First-principles data

According to rSCAN, NbNiCuIn (F-43m) has a N(E) within ~0.2 eV of EF of 0.527 states/eV per atom and a mean magnitude of the group velocity on the Fermi surface of 3.856 10⁵ m/s.